Computed values

According to RPBE//r²SCAN+rVV10, the reaction SiH2CH3* → SiH(CH3)* + H* (decomposition of an adsorbed fragment; the group's H moves to a surface Ge atom that is bonded to its site, and its Si atom bonds to a surface Ge atom that is bonded to its site) at neighbouring atoms of two dimers in one row (Ge-SiH2CH3 and Ge-H) on clean Ge(001)-(2×1) apart from the reaction site (2.56 nm² supercell) (remark: not checked against measurements; the reference surface relaxed to a lower form) has a ΔEr (product at best site found) of 0.36 eV.

At the transition-state theory with Eckart tunneling on CCSD(T)//ωB97X-D3(BJ) level, the protonolysis reaction NbF₅ + CH₃C(O)OH → Nb(CH₃C(O)O)F₄ + HF in the gas phase (remark: the same calculation in ωB97M-V missed its lab check on rates; overstated, as the saddle lies below the reactants; its basis overbinds saddles with such heavy atoms, so the barrier is probably too low) shows a base-10 logarithm of the limiting high-pressure rate constant k∞ in cm³ molecule⁻¹ s⁻¹ at 100 °C of -13.2, a base-10 logarithm of the limiting high-pressure rate constant k∞ in cm³ molecule⁻¹ s⁻¹ at 200 °C of -13.6, a base-10 logarithm of the limiting high-pressure rate constant k∞ in cm³ molecule⁻¹ s⁻¹ at 300 °C of -13.8 and a base-10 logarithm of the limiting high-pressure rate constant k∞ in cm³ molecule⁻¹ s⁻¹ at 400 °C of -13.9.

According to RPBE, one Ru atom coadsorbed with 0.25 monolayer of N on Pt(111) (remark: not checked against measurements; the adatom is metastable, as it's lower once it enters or rearranges the surface; it may sink or react before it hops; the added element's arrangement is assumed) has an Ed (hopping, easiest direction) of 0.868 eV.

At the r²SCAN on r²SCAN+rVV10 geometries level, an O atom (in HO2; bonded to H and O, and to Zn of the surface; donating an H bond to O) of the adsorbed product of the step OH* + H2O2 → OOH* + H2O on hydroxylated wurtzite ZnO(0001) (5.6 bridging OH/nm²) (adsorption density 0.92 nm⁻²) (remark: the slab has an unscreened polarization field; the product may have lower forms) shows an atoms-in-molecules (AIM) charge on O in the ground state of -0.75 e.

According to TASK, an P atom on the Si site of a Si dangling bond backed by three N, near the interface of Si₃N₄ on the polar faces of GaN (interface 2, GaN (0001̄) (N face)/amorphous Si₃N₄, d = 5.1 Å into the Si₃N₄) (remark: one site in one model; the same calculation in HSE06 missed its lab check) has an energy of the 0/-1 transition level relative to the valence-band edge of GaN of 2.78 eV.

At the HSE06 ΔSCF on r²SCAN geometries level, an O atom (neighbours Zn at 1.92 Å (which has 3 O), Ga at 1.93 Å (4 O), Zn at 2.11 Å (5 O), In at 2.17 Å (6 O); 2.55 Å from the defect) at an O vacancy holding one H (charge -1; as H on metal; the missing O was bonded to 1 In, 1 Ga and 2 Zn; nearest metals In at 1.7 Å, Zn at 2.1 Å, Zn at 2.2 Å, Ga at 2.6 Å and Ga at 3.5 Å) in amorphous indium gallium zinc oxide with an atomic ratio of In:Ga:Zn = 1:1:2 (remark: not checked against measurements; a learned potential made the glass; metals trap two of the electrons, and in HSE06 such forms are almost never as stable as charge +1; without the cell's charged background, about 0.2 eV higher per unit of positive charge) shows an O 1s BE shift vs. mean O BE of the defect-free film of -0.21 eV.

According to r2SCAN, polar orthorhombic (Pca21) Hf0.75Zr0.25O2 with Ti on 6.25% of the cation sites (stress-free, one quasi-random Hf23Zr7Ti2O64 cell) has a mean static dielectric constant at fixed strain of 25.2, an ε11^S (static, a = long axis) of 21.6, a clamped static relative permittivity along b of 27.7 and a static dielectric tensor component ε33 at fixed strain, with 3 along the polar axis c of 26.3.

At the binary-encounter-Bethe (BEB) theory on G0W0 levels//ωB97X-D3(BJ) level, gaseous Y(NHMe)3 (name: tris(methylamido)yttrium) (remark: not checked against measurements) shows a ⟨σ_ion v⟩ for Maxwellian electrons at kT_e = 2 eV of 1.3e-15 m³/s, a ⟨σ_ion v⟩ for Maxwellian electrons at kT_e = 3 eV of 7.8e-15 m³/s, a ⟨σ_ion v⟩ for Maxwellian electrons at kT_e = 5 eV of 4.1e-14 m³/s and a ⟨σ_ion v⟩ for Maxwellian electrons at kT_e = 10 eV of 1.8e-13 m³/s.

At the rev-vdW-DF2 level, CH2 adsorbed on Ru(0001) precovered with 1.3 dmbd per nm² (1.59 nm² cell, dmbd: 2,3-dimethylbutadiene) shows a d(C_ads–Ru_surf), shortest of 2.06 Å, a d(H_ads–Ru_surf), shortest of 1.81 Å and a d_max(C-H) within the adsorbate of 1.23 Å.

According to r2SCAN, bulk InP (F-43m) in which 3.12% of the indium sites are occupied by lead (impurity density 6.1×10²⁰ cm⁻³) (periodically repeated neutral impurity, at the pure host's r2SCAN+rVV10 lattice constants, SOC not included) (remark: not checked against measurements; its carriers are neither clearly free nor bound) has an energy shift of the top of the valence band on doping, with the cores of the host atoms lined up of -0.007 eV, an unfolded spectral weight of the valence band maximum of 99 %, a Pb character of the VBM of 0.7 % and a VBM spin splitting (minority − majority) of 0.020 eV.

At the LAK on r²SCAN geometries level, a Ga atom (with a share of the trapped electrons; neighbours O at 1.86, 2.02 and 2.02 Å; nearest metal In at 2.64 Å; 4.79 Å from the defect) at interstitial H (charge -1; as a hydroxyl; nearest metals Ga at 2.4 Å, Ga at 2.5 Å, Ga at 2.8 Å, In at 2.9 Å and In at 3.2 Å) in non-crystalline In-Ga oxide of metal composition In:Ga = 1:2 (remark: such values missed their lab check; a learned potential made the glass; metals trap two of the electrons, and in HSE06 such forms are almost never as stable as charge +1; includes a lasting rearrangement of the glass) shows a nuclear quadrupole coupling constant C_Q of ⁷¹Ga of -39.0 MHz and a η (EFG) of 0.08.

According to r2SCAN, interstitial Mg in amorphous Ta₃N₅ (+2 charge state, Fermi level at the middle of the gap, averaged over supercells using the most stable site in each) (remark: not checked against measurements; a learned potential made the glass; the glass settled further in some cells) has a solution energy with respect to elemental bulk Mg of -3.52 eV and a formation energy with μ_Mg set to the energy of an isolated Mg atom of -5.23 eV.